Relaxed structures from a DFT study of interstitial O near the interface of Al2SiO5 on GaN(0001)

They can include metastable forms and reference structures, such as a clean host or a free molecule. Learned potentials proposed many of the starting structures, and made any amorphous part.

A periodic cell (Al30Ga75H4N75O77Si15), relaxed in r2SCAN:
276
Lattice="11.4785 0 0 -0.4415 11.47 0 0.5053 -0.5656 23.5528" pbc="T T T"
N 0.448 1.649 0.019
N 10.284 7.84 0.048
N 7.239 8.613 0.031
N 0.997 10.136 0.031
N 2.696 3.96 0.076
N 8.07 5.548 0.067
N 9.378 10.865 0.073
Ga 4.575 4.535 0.443
Ga 8.456 0.714 0.507
Ga 5.387 1.497 0.484
Ga 1.376 5.324 0.533
Ga 3.648 7.529 0.526
Ga 2.232 2.131 0.592
Ga 10.691 3.002 0.634
Ga 7.575 3.728 0.55
Ga 9.872 5.997 0.59
Ga 6.703 6.833 0.614
Ga 0.584 8.332 0.646
Ga 5.849 9.833 0.561
Ga 2.822 10.544 0.589
Ga 8.939 9.073 0.716
Ga -0.337 11.371 0.709
N 4.613 4.524 2.362
N 8.469 0.682 2.485
N 5.391 1.455 2.47
N 2.278 2.151 2.518
N 7.607 3.734 2.514
N 1.393 5.314 2.487
N 3.62 7.545 2.524
N 5.846 9.88 2.528
N 10.699 2.974 2.582
N 9.828 6.033 2.554
N 6.728 6.814 2.571
N 0.571 8.324 2.582
N 8.952 9.094 2.632
N 2.763 10.617 2.552
N -0.345 11.372 2.627
Ga 2.779 4.002 2.695
Ga 6.708 0.191 3.171
Ga 3.638 0.938 3.192
Ga 0.536 1.696 3.239
Ga 8.917 2.465 3.173
Ga 5.822 3.245 3.157
Ga 11.146 4.763 3.203
Ga 8.047 5.525 3.175
Ga 4.95 6.262 3.162
Ga 1.89 7.037 3.224
Ga 10.279 7.808 3.225
Ga 7.159 8.592 3.203
Ga 4.08 9.33 3.175
Ga 1.007 10.108 3.232
Ga 9.351 10.891 3.224
O 3.346 4.126 4.421
N 6.712 0.184 5.134
N 8.942 2.455 5.132
N 5.874 3.228 5.132
N 8.046 5.527 5.138
N 4.974 6.304 5.136
N 4.07 9.339 5.142
N 3.621 0.934 5.158
N 0.525 1.665 5.189
N 11.121 4.762 5.153
N 1.868 7.041 5.177
N 10.273 7.826 5.177
N 7.164 8.601 5.156
N 0.991 10.114 5.184
N 9.357 10.881 5.17
N 2.624 3.943 5.675
Ga 11.56 -0.111 5.834
Ga 8.481 0.687 5.795
Ga 5.388 1.466 5.785
Ga 10.7 2.971 5.794
Ga 7.627 3.73 5.773
Ga 4.619 4.537 5.848
Ga 9.804 6.038 5.781
Ga 6.722 6.814 5.775
Ga 3.648 7.551 5.803
Ga 0.561 8.338 5.83
Ga 8.928 9.095 5.799
Ga 5.829 9.865 5.79
Ga 2.761 10.608 5.822
Ga 2.265 2.101 5.919
Ga 1.344 5.32 5.893
N 8.499 0.684 7.747
N 5.379 1.463 7.738
N 7.615 3.731 7.731
N 9.829 6.037 7.728
N 6.712 6.804 7.729
N 5.827 9.867 7.746
N 11.562 -0.103 7.804
N 10.705 2.974 7.75
N 4.549 4.523 7.796
N 1.403 5.296 7.829
N 3.646 7.555 7.753
N 0.572 8.358 7.788
N 8.935 9.09 7.754
N 2.751 10.608 7.792
N 2.29 2.16 7.874
Ga 6.717 0.195 8.348
Ga 8.052 5.536 8.322
Ga 0.505 1.682 8.442
Ga 8.943 2.469 8.384
Ga 5.844 3.239 8.396
Ga 2.762 4.004 8.381
Ga 11.132 4.755 8.405
Ga 4.958 6.295 8.438
Ga 1.892 7.069 8.43
Ga 10.278 7.821 8.375
Ga 7.16 8.582 8.37
Ga 4.073 9.321 8.434
Ga 9.347 10.862 8.436
Ga 3.65 0.903 8.451
Ga 0.991 10.137 8.484
N 6.714 0.224 10.273
N 8.949 2.487 10.347
N 5.824 3.257 10.338
N 11.158 4.751 10.35
N 8.075 5.551 10.25
N 10.31 7.813 10.315
N 7.148 8.569 10.311
N 3.645 0.905 10.415
N 0.493 1.688 10.399
N 2.746 4.005 10.369
N 4.943 6.268 10.392
N 1.904 7.062 10.358
N 4.074 9.297 10.389
N 9.311 10.854 10.419
N 0.98 10.17 10.505
Ga 2.289 2.206 10.894
Ga 7.605 3.796 10.867
Ga 9.829 6.045 10.88
Ga 6.722 6.782 10.912
Ga 5.847 9.883 10.903
Ga 8.44 0.71 10.974
Ga 5.409 1.459 10.958
Ga 10.69 3.002 11.011
Ga 1.438 5.297 10.971
Ga 0.582 8.323 10.967
Ga 8.911 9.018 11.021
Ga 11.485 -0.07 11.077
Ga 4.502 4.506 11.053
Ga 3.646 7.529 11.145
Ga 2.82 10.584 11.137
H 9.016 8.655 12.501
O 6.02 10.35 12.611
O 7.582 3.84 12.714
O 9.794 5.691 12.727
O 6.844 6.416 12.698
O 8.349 1.092 12.842
O 5.455 1.818 12.813
O 2.233 2.102 12.759
O 0.962 8.183 12.778
O 11.087 0.375 12.929
O 11.094 3.163 12.912
O 4.164 4.168 12.927
O 1.193 5.459 12.877
O 3.578 7.089 12.925
O 3.313 10.409 12.901
Al 7.111 2.269 13.41
Al 0.618 1.785 13.528
Al 11.146 4.843 13.5
Al 8.192 5.438 13.527
Al 3.865 2.247 13.613
Al 2.152 6.67 13.807
Al 9.504 0.199 13.908
O 8.14 10.108 14.03
Si 6.452 10.091 14.104
Si 0.551 8.833 14.202
Al 6.349 7.053 14.302
O 1.326 10.224 14.448
Si 2.873 10.795 14.387
Si 4.276 4.773 14.458
O 10.492 8.89 14.49
O 3.463 0.893 14.644
O 8.125 7.044 14.641
O 5.944 8.664 14.64
O 8.754 4.484 14.9
O 5.558 5.606 14.863
Al 8.833 8.643 14.863
O 7.099 2.42 15.076
O 4.079 3.259 15.146
O 2.948 5.523 15.113
O 1.161 7.559 15.104
O 6.466 -0.262 15.157
O 0.796 1.747 15.201
O 11.201 5.259 15.275
O 9.731 0.783 15.485
O 3.549 10.28 15.852
Si 9.772 4.772 16.04
Al 0.098 6.769 16.445
O 8.64 9.251 16.434
Al 5.608 -0.358 16.65
Al 1.056 0.829 16.576
Si 6.658 2.448 16.567
O 5.29 1.537 16.838
Al 3.613 2.419 16.761
O 10.124 3.392 16.874
O 0.754 10.584 16.88
Al 9.49 1.418 17.026
O 1.783 3.525 16.986
Al 2.786 5.064 16.974
O 9.706 6.133 16.962
O 6.614 3.901 17.215
O 2.681 0.989 17.308
O 1.463 6.191 17.428
O 11.158 8.157 17.424
Al 2.653 10.652 17.399
O 7.752 1.594 17.499
Al 0.252 3.252 17.727
O 3.891 6.626 17.688
O 6.715 6.807 17.709
O 4.013 3.903 17.758
Si 8.139 9.72 17.839
O 6.525 10.142 17.75
O 11.317 1.403 17.889
Si 0.387 9.437 17.985
O 9.348 -0.259 18.248
Al 8.433 6.753 18.224
O 2.024 9.075 18.206
O 4.207 10.828 18.219
Al 2.412 7.344 18.445
Si 5.328 6.92 18.504
Al 5.573 4.091 18.587
O 8.431 8.461 18.833
Al 10.74 0.166 19.246
O 11.329 4.096 19.205
Al 5.44 10.081 19.214
O 11.234 10.211 19.217
O 9.175 2.533 19.342
O 8.823 5.307 19.252
O 4.964 8.321 19.261
Al 7.554 1.711 19.354
O 5.407 5.601 19.529
O 6.216 2.811 19.619
Si 9.738 4.07 19.639
O 7.069 0.077 19.951
O 2.049 6.966 20.044
O 10.677 0.905 20.898
O 5.344 10.031 21.085
O 1.758 -0.38 21.283
O 7.699 1.966 21.291
O 1.425 2.558 21.267
O 10.073 3.784 21.268
O 2.318 4.734 21.289
O 9.379 7.32 21.283
O 6.364 7.518 21.314
O 8.046 9.879 21.334
O 4.617 2.66 21.386
O 0.226 6.004 21.427
O 0.236 8.64 21.444
O 2.932 9.03 21.358
Si 6.266 2.933 21.462
Al 0.433 4.227 21.483
O 6.724 4.479 21.466
Al 5.701 5.886 21.462
Si 2.449 6.362 21.471
O 4.071 6.678 21.459
Al 4.618 8.437 21.518
Si 6.75 10.811 21.473
Al 9.443 2.118 21.571
Al 0.835 0.982 21.722
Al 7.933 8.161 21.681
Al 3.045 3.212 21.765
Si 10.865 7.309 21.838
Si 1.523 9.584 21.806
H 4.088 0.299 22.511
H 8.531 4.987 22.599
H 9.883 10.227 22.606
N 7.179 -0.342 23.251
N 6.345 2.668 23.35
N 2.317 6.537 23.327
N 9.466 1.92 23.446
N 4.11 0.335 23.531
N 11.669 4.155 23.451
N 5.496 5.749 23.459
N 4.634 8.732 23.488

A periodic cell (Al30Ga75H4N75O77Si15), relaxed in r2SCAN:
276
Lattice="11.4785 0 0 -0.4415 11.47 0 0.5053 -0.5656 23.5528" pbc="T T T"
N 3.594 0.937 0.015
N 0.474 1.675 0.047
N 10.289 7.857 0.046
N 7.245 8.621 0.02
N 1.001 10.147 0.017
N 2.702 3.98 0.083
N 8.081 5.563 0.065
N 9.384 10.884 0.057
Ga 8.463 0.736 0.49
Ga 5.395 1.507 0.478
Ga 7.58 3.744 0.54
Ga 4.528 4.535 0.548
Ga 3.646 7.55 0.514
Ga 5.855 9.846 0.545
Ga 10.688 3.019 0.625
Ga 1.411 5.321 0.593
Ga 9.882 6.016 0.594
Ga 6.707 6.843 0.604
Ga 0.589 8.347 0.639
Ga 2.825 10.559 0.563
Ga 2.247 2.199 0.667
Ga 8.942 9.092 0.704
Ga -0.328 11.384 0.691
N 8.479 0.699 2.472
N 5.409 1.456 2.456
N 7.605 3.748 2.509
N 4.536 4.517 2.53
N 3.627 7.574 2.511
N 5.857 9.894 2.512
N 2.762 10.62 2.523
N 2.302 2.212 2.61
N 10.692 2.994 2.569
N 1.424 5.321 2.556
N 9.836 6.046 2.556
N 6.738 6.823 2.562
N 0.568 8.345 2.572
N 8.957 9.107 2.62
N -0.341 11.38 2.605
Ga 2.764 4.04 3.046
Ga 5.844 3.231 3.15
Ga 4.963 6.314 3.15
Ga 6.724 0.198 3.166
Ga 3.665 0.917 3.156
Ga 0.514 1.7 3.21
Ga 8.919 2.476 3.172
Ga 11.146 4.772 3.201
Ga 8.055 5.535 3.171
Ga 1.896 7.088 3.213
Ga 10.282 7.824 3.221
Ga 7.167 8.607 3.191
Ga 4.091 9.352 3.161
Ga 1.011 10.127 3.222
Ga 9.356 10.903 3.213
O 2.779 4.106 5.024
N 6.72 0.201 5.128
N 3.641 0.923 5.101
N 0.536 1.688 5.142
N 8.942 2.472 5.129
N 5.823 3.23 5.112
N 11.172 4.75 5.149
N 8.059 5.525 5.129
N 4.961 6.31 5.104
N 7.168 8.607 5.139
N 4.088 9.361 5.122
N 1.888 7.083 5.155
N 10.281 7.827 5.168
N 0.997 10.132 5.168
N 9.367 10.894 5.154
Ga 2.318 2.213 5.661
Ga 11.572 -0.093 5.83
Ga 8.49 0.695 5.795
Ga 5.371 1.456 5.799
Ga 10.719 2.966 5.811
Ga 7.61 3.735 5.768
Ga 4.595 4.552 5.787
Ga 1.395 5.346 5.817
Ga 9.828 6.035 5.78
Ga 6.733 6.819 5.761
Ga 3.662 7.586 5.794
Ga 0.562 8.362 5.829
Ga 8.935 9.103 5.791
Ga 5.842 9.879 5.786
Ga 2.765 10.614 5.818
N 2.442 2.792 7.367
N 8.505 0.687 7.741
N 5.367 1.446 7.741
N 7.595 3.728 7.715
N 4.61 4.62 7.701
N 1.413 5.43 7.727
N 9.847 6.022 7.716
N 6.752 6.824 7.704
N 3.672 7.56 7.732
N 8.933 9.073 7.738
N 5.848 9.873 7.738
N 11.504 -0.159 7.78
N 10.707 2.962 7.754
N 0.558 8.399 7.774
N 2.776 10.521 7.77
Ga 8.065 5.529 8.307
Ga 6.733 0.202 8.352
N 2.209 1.8 8.409
Ga 8.928 2.479 8.386
Ga 5.801 3.245 8.367
Ga 2.825 4.269 8.367
Ga 11.186 4.749 8.369
Ga 5.012 6.342 8.413
Ga 1.895 7.153 8.409
Ga 10.284 7.816 8.364
Ga 7.176 8.589 8.368
Ga 4.107 9.297 8.437
Ga 9.321 10.831 8.441
Ga 3.729 0.743 8.54
Ga 0.369 1.586 8.519
Ga 0.992 10.165 8.482
N 8.08 5.546 10.232
N 6.744 0.22 10.269
N 8.926 2.496 10.342
N 5.804 3.256 10.309
N 2.757 4.057 10.307
N 11.176 4.745 10.317
N 1.907 7.071 10.336
N 10.314 7.807 10.301
N 7.155 8.565 10.306
N 4.961 6.265 10.361
N 4.1 9.273 10.386
N 9.306 10.83 10.424
N 3.72 0.817 10.504
N 0.394 1.653 10.47
N 0.992 10.17 10.506
Ga 2.286 2.172 10.642
Ga 7.582 3.798 10.853
Ga 9.841 6.033 10.855
Ga 6.732 6.779 10.897
Ga 5.862 9.884 10.905
Ga 8.458 0.71 10.98
Ga 5.443 1.447 10.981
Ga 10.666 3.011 11.028
Ga 4.497 4.509 11.035
Ga 1.443 5.302 10.966
Ga 0.585 8.325 10.955
Ga 8.914 9.001 11.024
Ga 11.476 -0.1 11.115
Ga 3.658 7.514 11.127
Ga 2.843 10.538 11.186
H 9.022 8.624 12.502
O 2.238 2.126 12.627
O 6.031 10.391 12.607
O 7.584 3.845 12.704
O 9.797 5.691 12.707
O 6.844 6.412 12.682
O 5.488 1.842 12.82
O 0.946 8.176 12.769
O 8.378 1.099 12.851
O 11.074 3.168 12.919
O 4.159 4.171 12.897
O 1.185 5.458 12.867
O 3.58 7.051 12.9
O 3.323 10.223 12.935
O 11.103 0.342 12.958
Al 7.136 2.278 13.42
Al 0.661 1.796 13.454
Al 3.835 2.241 13.53
Al 11.139 4.842 13.501
Al 8.195 5.442 13.51
Al 2.154 6.662 13.793
Al 9.527 0.193 13.914
O 8.148 10.102 14.028
Si 6.458 10.094 14.096
Si 0.546 8.82 14.198
Al 6.336 7.043 14.281
Si 4.268 4.756 14.433
Si 2.871 10.75 14.37
O 3.464 0.854 14.527
O 10.491 8.845 14.516
O 1.309 10.215 14.458
O 8.111 7.036 14.634
O 5.939 8.66 14.604
O 5.551 5.59 14.844
O 8.764 4.49 14.883
Al 8.822 8.632 14.865
O 0.83 1.767 15.14
O 7.161 2.403 15.093
O 4.058 3.234 15.101
O 2.948 5.513 15.101
O 1.177 7.553 15.096
O 6.481 -0.273 15.168
O 11.196 5.271 15.277
O 9.771 0.747 15.502
O 3.546 10.291 15.855
Si 9.765 4.778 16.038
Al 0.097 6.78 16.432
O 8.613 9.231 16.44
Al 1.045 0.846 16.522
Al 5.598 -0.351 16.643
Si 6.678 2.453 16.571
Al 3.618 2.437 16.731
O 5.301 1.547 16.822
O 10.109 3.396 16.877
O 0.745 10.607 16.885
Al 9.492 1.395 17.024
O 1.773 3.54 16.982
Al 2.777 5.075 16.956
O 9.69 6.137 16.962
O 2.682 1.006 17.248
O 6.621 3.909 17.214
O 1.46 6.205 17.422
O 11.156 8.167 17.415
Al 2.643 10.672 17.388
O 7.769 1.616 17.529
Al 0.243 3.262 17.719
O 4.019 3.921 17.723
O 3.89 6.646 17.684
O 6.705 6.811 17.729
Si 8.135 9.72 17.846
O 6.522 10.149 17.764
O 11.314 1.413 17.877
Si 0.384 9.448 17.976
O 9.359 -0.262 18.246
Al 8.428 6.762 18.223
O 2.021 9.087 18.195
O 4.198 10.845 18.218
Al 2.408 7.356 18.437
Si 5.315 6.927 18.517
Al 5.567 4.106 18.578
O 8.428 8.465 18.846
Al 10.753 0.17 19.244
O 11.324 4.114 19.191
Al 5.429 10.094 19.213
O 11.238 10.211 19.221
O 8.82 5.326 19.266
O 4.955 8.328 19.286
Al 7.538 1.741 19.375
O 9.166 2.556 19.432
O 5.38 5.605 19.54
O 6.199 2.837 19.629
Si 9.751 4.104 19.658
O 7.085 0.099 19.959
O 2.071 6.978 20.041
O 10.687 0.919 20.898
O 5.352 10.043 21.078
O 1.755 -0.357 21.287
O 7.668 1.988 21.331
O 1.424 2.577 21.29
O 10.104 3.828 21.289
O 2.333 4.737 21.293
O 9.394 7.311 21.284
O 6.363 7.508 21.324
O 2.935 9.057 21.343
O 8.047 9.876 21.331
O 4.614 2.627 21.41
O 0.238 8.658 21.435
Al 9.437 2.152 21.53
Si 6.247 2.948 21.494
Al 0.457 4.242 21.524
O 6.706 4.491 21.487
Al 5.678 5.887 21.482
O 0.283 6.033 21.451
Si 2.427 6.366 21.478
O 4.059 6.689 21.491
Al 4.617 8.446 21.494
Si 6.759 10.819 21.467
Al 0.836 1.002 21.742
Al 7.938 8.155 21.665
Al 3.053 3.218 21.781
Si 10.879 7.326 21.84
Si 1.526 9.602 21.794
H 4.048 0.376 22.547
H 8.55 5.005 22.597
H 9.884 10.242 22.59
N 7.185 -0.328 23.242
N 9.47 1.942 23.422
N 6.325 2.704 23.403
N 2.319 6.539 23.352
N 11.695 4.181 23.484
N 5.485 5.733 23.511
N 4.64 8.749 23.47

A periodic cell (Al30Ga75H4N75O77Si15, charge +1, net moment 1 μB), relaxed in r2SCAN:
276
Lattice="11.4785 0 0 -0.4415 11.47 0 0.5053 -0.5656 23.5528" pbc="T T T"
N 3.595 0.94 0.021
N 10.29 7.861 0.047
N 7.246 8.624 0.02
N 1.002 10.151 0.021
N 0.476 1.679 0.052
N 2.702 3.982 0.089
N 8.082 5.567 0.065
N 9.387 10.887 0.06
Ga 8.465 0.738 0.484
Ga 5.397 1.509 0.474
Ga 7.581 3.748 0.533
Ga 4.529 4.538 0.543
Ga 3.647 7.554 0.505
Ga 5.857 9.849 0.538
Ga 10.688 3.024 0.62
Ga 1.41 5.325 0.587
Ga 9.883 6.02 0.585
Ga 6.709 6.847 0.598
Ga 0.589 8.351 0.635
Ga 2.827 10.561 0.559
Ga 2.248 2.201 0.667
Ga 8.943 9.095 0.7
Ga -0.326 11.388 0.691
N 8.481 0.701 2.471
N 5.411 1.458 2.46
N 7.606 3.752 2.508
N 4.536 4.521 2.535
N 3.627 7.578 2.51
N 5.858 9.896 2.511
N 2.764 10.626 2.529
N 2.303 2.215 2.622
N 10.692 2.997 2.572
N 1.424 5.324 2.56
N 9.836 6.05 2.553
N 6.739 6.827 2.561
N 0.568 8.351 2.572
N 8.958 9.112 2.62
N -0.339 11.387 2.612
Ga 2.764 4.045 3.031
Ga 3.671 0.919 3.149
Ga 5.847 3.234 3.141
Ga 4.964 6.32 3.137
Ga 6.728 0.197 3.158
Ga 0.511 1.707 3.204
Ga 8.917 2.478 3.162
Ga 11.143 4.778 3.191
Ga 8.055 5.539 3.162
Ga 1.896 7.095 3.202
Ga 10.281 7.828 3.213
Ga 7.168 8.61 3.183
Ga 4.094 9.355 3.153
Ga 1.012 10.131 3.216
Ga 9.357 10.906 3.208
O 2.772 4.087 5.046
N 6.726 0.198 5.126
N 3.648 0.933 5.115
N 8.938 2.472 5.126
N 5.825 3.232 5.111
N 11.168 4.754 5.146
N 8.058 5.526 5.126
N 4.96 6.316 5.1
N 7.169 8.609 5.137
N 4.087 9.366 5.122
N 0.542 1.706 5.16
N 1.888 7.091 5.151
N 10.28 7.831 5.165
N 0.999 10.139 5.17
N 9.374 10.899 5.155
Ga 2.325 2.213 5.604
Ga 11.575 -0.09 5.827
Ga 8.493 0.694 5.789
Ga 5.393 1.454 5.788
Ga 10.699 2.977 5.798
Ga 7.611 3.739 5.761
Ga 4.607 4.564 5.767
Ga 1.384 5.366 5.796
Ga 9.822 6.042 5.772
Ga 6.735 6.822 5.752
Ga 3.661 7.59 5.786
Ga 0.557 8.367 5.82
Ga 8.935 9.105 5.784
Ga 5.843 9.876 5.781
Ga 2.766 10.612 5.814
N 2.443 2.754 7.413
N 8.506 0.686 7.739
N 5.359 1.445 7.736
N 10.712 2.961 7.748
N 7.592 3.725 7.711
N 4.585 4.585 7.69
N 1.407 5.394 7.713
N 9.841 6.021 7.711
N 6.741 6.813 7.698
N 3.663 7.545 7.728
N 8.929 9.072 7.734
N 5.841 9.868 7.735
N 11.513 -0.158 7.784
N 0.554 8.386 7.768
N 2.768 10.515 7.772
Ga 6.736 0.194 8.348
Ga 8.06 5.528 8.307
N 2.219 1.818 8.366
Ga 8.922 2.477 8.385
Ga 5.811 3.238 8.374
Ga 2.826 4.31 8.41
Ga 11.165 4.753 8.375
Ga 5.008 6.327 8.407
Ga 1.885 7.14 8.402
Ga 10.276 7.813 8.363
Ga 7.17 8.582 8.364
Ga 4.106 9.28 8.435
Ga 9.315 10.824 8.441
Ga 3.756 0.701 8.546
Ga 0.328 1.572 8.53
Ga 0.987 10.144 8.488
N 8.076 5.542 10.229
N 6.733 0.218 10.263
N 8.93 2.49 10.339
N 5.802 3.254 10.31
N 2.752 4.049 10.323
N 11.173 4.743 10.316
N 1.9 7.06 10.326
N 10.308 7.803 10.297
N 7.149 8.561 10.3
N 4.955 6.255 10.353
N 4.092 9.27 10.382
N 9.304 10.831 10.421
N 3.701 0.825 10.48
N 0.412 1.653 10.451
N 0.987 10.164 10.503
Ga 2.285 2.178 10.705
Ga 7.585 3.795 10.858
Ga 9.834 6.032 10.86
Ga 6.728 6.775 10.898
Ga 5.857 9.878 10.906
Ga 8.45 0.704 10.983
Ga 5.439 1.446 10.981
Ga 10.666 3.01 11.032
Ga 1.431 5.303 10.985
Ga 0.578 8.316 10.957
Ga 8.908 8.998 11.023
Ga 11.473 -0.107 11.118
Ga 4.504 4.508 11.056
Ga 3.651 7.508 11.124
Ga 2.833 10.53 11.186
H 9.015 8.62 12.498
O 2.236 2.117 12.642
O 6.037 10.397 12.599
O 7.58 3.839 12.704
O 9.793 5.683 12.703
O 6.838 6.404 12.679
O 8.375 1.095 12.847
O 5.481 1.834 12.816
O 0.948 8.172 12.761
O 11.102 0.348 12.949
O 11.08 3.162 12.911
O 4.156 4.162 12.905
O 1.177 5.45 12.874
O 3.571 7.037 12.889
O 3.329 10.243 12.927
Al 7.133 2.27 13.424
Al 0.654 1.79 13.476
Al 11.128 4.835 13.515
Al 8.193 5.437 13.516
Al 3.841 2.237 13.552
Al 2.154 6.649 13.803
Al 9.521 0.187 13.915
O 8.147 10.097 14.025
Si 6.456 10.092 14.092
Si 0.545 8.815 14.193
Al 6.336 7.041 14.282
Si 4.271 4.751 14.445
O 1.313 10.207 14.447
Si 2.872 10.747 14.374
O 3.457 0.851 14.536
O 10.487 8.849 14.495
O 8.11 7.032 14.629
O 5.931 8.658 14.589
O 5.557 5.585 14.843
O 8.788 4.481 14.874
Al 8.824 8.628 14.866
O 7.154 2.409 15.092
O 4.062 3.231 15.112
O 2.95 5.51 15.106
O 1.173 7.548 15.09
O 6.479 -0.272 15.16
O 0.83 1.77 15.154
O 11.204 5.267 15.284
O 9.767 0.757 15.494
O 3.549 10.287 15.852
Si 9.771 4.775 16.046
Al 0.099 6.779 16.437
O 8.615 9.229 16.438
Al 1.057 0.857 16.541
Al 5.606 -0.352 16.645
Si 6.684 2.456 16.576
O 5.309 1.548 16.828
Al 3.63 2.438 16.752
O 10.114 3.4 16.893
O 0.751 10.614 16.881
Al 9.499 1.386 17.027
O 1.775 3.54 17.001
Al 2.779 5.076 16.971
O 9.69 6.14 16.96
O 6.63 3.913 17.216
O 2.693 1.008 17.26
O 1.461 6.208 17.427
O 11.156 8.176 17.403
Al 2.649 10.671 17.389
O 7.778 1.62 17.531
Al 0.245 3.267 17.74
O 4.027 3.925 17.73
O 3.891 6.648 17.687
O 6.705 6.816 17.727
Si 8.138 9.721 17.844
O 6.525 10.151 17.759
O 11.317 1.415 17.887
Si 0.387 9.452 17.971
O 9.366 -0.262 18.24
Al 8.428 6.765 18.224
O 2.023 9.089 18.192
O 4.204 10.844 18.215
Al 2.411 7.361 18.439
Si 5.317 6.931 18.519
Al 5.577 4.113 18.581
O 8.429 8.468 18.848
O 11.327 4.116 19.217
Al 5.435 10.097 19.213
O 11.243 10.21 19.219
Al 10.756 0.167 19.25
O 8.819 5.33 19.267
O 4.958 8.331 19.291
Al 7.539 1.741 19.376
O 9.164 2.559 19.447
O 5.387 5.611 19.543
O 6.201 2.839 19.632
Si 9.746 4.11 19.669
O 7.091 0.097 19.953
O 2.073 6.984 20.043
O 10.686 0.919 20.903
O 5.355 10.048 21.08
O 1.757 -0.352 21.291
O 7.663 1.98 21.337
O 1.424 2.579 21.293
O 10.095 3.836 21.301
O 2.336 4.739 21.295
O 9.396 7.312 21.284
O 6.365 7.511 21.327
O 2.938 9.061 21.348
O 8.053 9.882 21.335
O 4.614 2.625 21.417
O 0.238 8.664 21.439
Al 9.434 2.154 21.526
Si 6.246 2.948 21.492
Al 0.456 4.244 21.51
O 6.706 4.49 21.492
Al 5.681 5.889 21.478
O 0.29 6.038 21.454
Si 2.427 6.369 21.478
O 4.06 6.691 21.495
Al 4.619 8.449 21.488
Si 6.762 10.824 21.465
Al 0.836 1.005 21.744
Al 7.941 8.159 21.661
Al 3.053 3.219 21.781
Si 10.881 7.33 21.838
Si 1.527 9.607 21.794
H 4.047 0.381 22.553
H 8.551 5.008 22.597
H 9.889 10.246 22.593
N 7.187 -0.326 23.244
N 9.47 1.945 23.423
N 6.325 2.706 23.409
N 2.321 6.542 23.355
N 11.695 4.184 23.483
N 5.486 5.735 23.514
N 4.641 8.753 23.471
